compound & space group & system & functional & result \\
\hline
CdGe2O5 & P-1, No. 2 & - & r2SCAN meta-GGA & phonon thermal conductivity κph in the direction where it is highest, from the Boltzmann equation with r2SCAN at 300 K 4.87 W/m·K \\
chalcopyrite BeSiAs2 & - & - & r2SCAN meta-GGA & phonon thermal conductivity κph in the direction where it is highest, from the Boltzmann equation with r2SCAN at 300 K 124.89 W/m·K \\
SrLu2O4 & Cmcm & - & r2SCAN meta-GGA & phonon thermal conductivity κph in the direction where it is highest, from the Boltzmann equation with r2SCAN at 300 K 12.42 W/m·K \\
MgZnS2 & Pna21, No. 33 & temperature: 300, grain: 20 & r2SCAN meta-GGA & phonon thermal conductivity κph in the direction where it is highest, from the Boltzmann equation with r2SCAN at 300 K 13.74 W/m·K; average LTC at 300 K excluding isotope scattering, from r2SCAN Boltzmann transport calculations 13.02 W/m·K; proportion of heat-carrying phonon scattering due to four-phonon interactions in an r2SCAN BTE calculation at 300 K 8.4 %; phonon mean free path at which the normalized cumulative κL reaches 0.5 (BTE with r2SCAN, T = 300 K) 182.7 nm; lattice thermal conductivity along the a axis at 300 K from the Boltzmann transport equation with r2SCAN 11.72 W/m·K; lattice thermal conductivity along the b axis at 300 K (BTE, r2SCAN) 12.36 W/m·K \\
Mg3ZnSe4 & Pmn21, No. 31 & temperature: 300 & r2SCAN meta-GGA & phonon thermal conductivity κph in the direction where it is highest, from the Boltzmann equation with r2SCAN at 300 K 12.43 W/m·K; average LTC at 300 K excluding isotope scattering, from r2SCAN Boltzmann transport calculations 12.94 W/m·K; Γ_4ph/Γ_total of heat-carrying phonons (r2SCAN, 300 K) 15.3 %; phonon mean free path at which the normalized cumulative κL reaches 0.5 (BTE with r2SCAN, T = 300 K) 120.9 nm; lattice thermal conductivity along the a axis at 300 K from the Boltzmann transport equation with r2SCAN 12.14 W/m·K; lattice thermal conductivity along the b axis at 300 K (BTE, r2SCAN) 12.17 W/m·K \\
AgMgGaTe3 & Cm & - & r2SCAN meta-GGA & phonon thermal conductivity κph in the direction where it is highest, from the Boltzmann equation with r2SCAN at 300 K 2.69 W/m·K \\
chalcopyrite CdSiAs2 & I-42d, No. 122 & - & r2SCAN meta-GGA & phonon thermal conductivity κph in the direction where it is highest, from the Boltzmann equation with r2SCAN at 300 K 7.91 W/m·K; κL(isotopically pure)/κL(natural) − 1 (r2SCAN, 300 K) 1.5 % \\
BeSiAsP & Cc, No. 9 & - & r2SCAN meta-GGA & phonon thermal conductivity κph in the direction where it is highest, from the Boltzmann equation with r2SCAN at 300 K 80.00 W/m·K \\